| Formula | Symmetry | Method | Result |
|---|---|---|---|
| monoclinic K4(H2P2O7)2·H2O | C2/c | DFT-r2SCAN | Bader partial charge averaged over K sites 0.90 e; Bader partial charge averaged over H sites 0.65 e; Bader partial charge averaged over P sites 3.85 e; Bader partial charge averaged over O sites -1.53 e |
| monoclinic AgAuBr4 | C2/c | r2SCAN+rVV10 | Bader partial charge averaged over Ag sites 0.53 e; Bader partial charge averaged over Au sites 0.54 e; Bader partial charge averaged over Br sites -0.27 e |
| monoclinic CsYPtTe3 | P2_1/m | r2SCAN+rVV10 | Bader partial charge averaged over Cs sites 0.77 e; Bader partial charge averaged over Y sites 1.82 e; Bader partial charge averaged over Pt sites -0.68 e; Bader partial charge averaged over Te sites -0.64 e |
| monoclinic Ca3Pt4Al7 | C2/m | DFT-r2SCAN | Bader partial charge averaged over Ca sites 1.37 e; Bader partial charge averaged over Pt sites -3.35 e; Bader partial charge averaged over Al sites 1.33 e |
| tetragonal Hf2Ru3Sn | P4/mmm | DFT-r2SCAN | Bader partial charge averaged over Hf sites 1.63 e; Bader partial charge averaged over Ru sites -1.25 e; Bader partial charge averaged over Sn sites 0.50 e |
| triclinic C16H12N2S | P-1 | r2SCAN+rVV10 | Bader partial charge averaged over C sites 0.11 e; Bader partial charge averaged over H sites 0.06 e; Bader partial charge averaged over N sites -1.31 e; Bader partial charge averaged over S sites 0.20 e |
| tetragonal MgNb2Pd9 | P4/mmm | DFT-r2SCAN | Bader partial charge averaged over Mg sites 1.60 e; Bader partial charge averaged over Nb sites 1.51 e; Bader partial charge averaged over Pd sites -0.51 e |
| orthorhombic InSnF5 | Immm | DFT-r2SCAN | Bader partial charge averaged over In sites 2.21 e; Bader partial charge averaged over Sn sites 1.72 e; Bader partial charge averaged over F sites -0.79 e |
| monoclinic RbPdAuCl6 | Cm | r2SCAN+rVV10 | Bader partial charge averaged over Rb sites 0.86 e; Bader partial charge averaged over Pd sites 0.66 e; Bader partial charge averaged over Au sites 0.80 e; Bader partial charge averaged over Cl sites -0.39 e |
| monoclinic Cs2Cu3ZrF12 | P2_1/m | r2SCAN+U | Bader partial charge averaged over Cs sites 0.94 e; Bader partial charge averaged over Cu sites 1.46 e; Bader partial charge averaged over Zr sites 2.87 e; Bader partial charge averaged over F sites -0.76 e |
| triclinic PdC10N2H8Cl4 | P-1 | r2SCAN+rVV10 | Bader partial charge averaged over N sites -1.27 e; Bader partial charge averaged over H sites 0.13 e; Bader partial charge averaged over Pd sites 0.78 e; Bader partial charge averaged over C sites 0.23 e; Bader partial charge averaged over Cl sites -0.39 e |
| Ta4Nb3Cr | P4/mmm | DFT-r2SCAN | Bader partial charge averaged over Ta sites 0.00 e; Bader partial charge averaged over Nb sites 0.09 e; Bader partial charge averaged over Cr sites -0.26 e |